According to DFT (PBEsol), VAu6Zn in P4/mmm has a formation energy from the elements of -0.03 eV atom⁻¹.